FeCoPt (Cmcm)
functional: DFT-r2SCAN
density of states within about 0.4 eV of the Fermi energy: 0.429 states/eV per atom
spin polarisation in the vicinity of the Fermi level: -39.01 %
largest single-site spin moment (m_max): 3.085 μB

VCoPt2 (#123)
functional: DFT-PBEsol
density of states within about 0.4 eV of the Fermi energy: 1.341 states/eV per atom
spin polarisation in the vicinity of the Fermi level: 13.38 %
largest single-site spin moment (m_max): 0.380 μB

BaOsF6 (#166), (11-20) facet, 3.8 Å film
functional: HISS
net magnetic moment μ: 0.25 μB/atom

HfZr2Cu (#123), Ta dopant on a Hf site (Ta_Hf), 1 in 8
functional: DFT-r2SCAN
unit cell dimension a: 3.161 Å
lattice parameter c: 7.952 Å
mean distance between the dopant and its 12 nearest neighbours: 3.121 Å
lattice volume change on a per-atom basis: -0.635 %

YSc2N3 (#11), (100) facet, 11.3 Å film
functional: HISS
IP: 3.52 eV

MnPt2Zn8 (Immm), (010) surface, 7.0 Å film
functional: DFT-r2SCAN
remark: not the ground state
net magnetic moment μ: 0.38 μB/atom

TlGaF6 (#148), Al dopant on a Ga site (Al_Ga), 1 in 4
functional: DFT-r2SCAN
remark: doubtful
substitutional energy: -3.75 eV

Cd3SSe2 (#157), Te dopant on a Se site (Te_Se) (site 2 of 2), 1 in 12
functional: DFT-r2SCAN
unit cell dimension a: 7.445 Å
lattice parameter c: 7.009 Å
mean distance between the dopant and its 4 nearest neighbours: 2.809 Å
lattice volume change on a per-atom basis: 1.115 %

Ni (#166), (0001) facet, 12.0 Å film
functional: DFT-HSE06
remark: doubtful: it includes the strain energy of another functional's geometry
specific surface energy: 1.42 J m-2
experimental value: Ni (Fm-3m): mean surface energy = 1.82 J/m²

TlNiO3 (#62), (001) facet, 5.2 Å film
functional: HISS
net magnetic moment μ: 0.20 μB/atom

MgYSn2 (#123), Ca dopant on a Mg site (Ca_Mg), 1 in 8
functional: OFR2
density of states within about 0.4 eV of the Fermi energy: 0.490 states/eV per atom

In8Sn3 (C2/m), (110) surface, 8.7 Å film
functional: DFT-r2SCAN
WF: 4.02 eV

NbPdSi (#189), (10-10) facet, 3.7 Å film
functional: DFT-HSE06
WF: 4.64 eV

Y4Os2Ni2SiGe7 (#8)
functional: DFT-HSE06
calculated electronic band gap: 0.00 eV

NbMo (Pm-3m)
functional: DFT (LDA)
remark: doubtful: it includes the strain energy of another functional's geometry
formation energy per atom: -0.10 eV per atom

Ag3Zn4Al4 (#2), neutral Zn antisite on the Al site (Zn_Al) (next to 4 Ag, 3 Al and 5 Zn), 33-atom cell, from the pure elements
functional: DFT-PBEsol
defect formation enthalpy ΔHf: 0.06 eV

Ba3SnN (#194), (11-20) facet, 15.1 Å film
functional: DFT-HSE06
WF: 2.15 eV

ZrTaSnSe6 (#8), isolated sheet, 2 layers
functional: r²SCAN+D3(BJ)
remark: doubtful
WF: 5.38 eV

NaBa2Ni3O6 (#69)
functional: DFT-PBEsol
largest single-site spin moment (m_max): 0.320 μB

PtNi3 (#139)
functional: DFT-HSE06
net magnetic moment μ: 0.76 μB/atom
experimental value: Ni0.75Pt0.25 (alloy): saturation moment per atom = 0.44 μB

Sr2Rh3Sb4 (Fmmm), (001) surface, 13.3 Å film
functional: DFT-r2SCAN
WF: 3.60 eV

IrSn2 (#225), (311) facet, 5.7 Å film
functional: DFT-r2SCAN
density of states within about 0.2 eV of the Fermi energy: 0.522 states/eV per atom

Hf3ZrS8 (#166), isolated sheet, 2 layers
functional: N12-SX
calculated minimum direct energy gap: 2.032 eV

PtS2Cl2 (C2/m), sheet, 3 layers
functional: rVV10
energy of cleavage: 0.37 J m-2

CrRh7 (#225), neutral Cr vacancy (V_Cr), 32-atom cell, Rh-rich
functional: DFT-HSE06
remark: doubtful: it includes the strain energy of another functional's geometry
defect formation enthalpy ΔHf: 1.51 eV

half-Heusler HfIrAs (F-43m)
functional: LAK
volume: 19.2 Å³/atom

Rb2NiS2 (#71), (100) facet, 10.3 Å film
functional: DFT-r2SCAN
IP: 2.11 eV

AgCu2Al (P4mm)
functional: DFT (LDA)
density of states within about 0.4 eV of the Fermi energy: 0.263 states/eV per atom

Au2Cu3 (#166), (0001) facet, 14.3 Å film
functional: DFT-PBEsol
specific surface energy: 1.42 J m-2
experimental value: Cu0.6Au0.4 (alloy): mean surface energy = 0.93 J/m² (1123 K)

In6ReSe7 (#146), close pair
functional: DFT-HSE06
remark: doubtful: it includes the strain energy of another functional's geometry
E_int of the pair (< 0 for attraction): -2.362 eV

Sc3Ru2NiSn3, (10-10) thin film, about 13 Å thick (on the ordered crystal's own axes), with Hf for the outermost Sc
functional: HISS+SOC
calculated electronic band gap: 0.00 eV

CaZnSn (#216), Cd dopant on a Sn site (Cd_Sn), 1 in 8
functional: PET-MAD-S 1.6 (machine-learned potential)
substitutional energy: 1.33 eV